[HSE06@PBE] BP, sheet: IP = 5.3 eV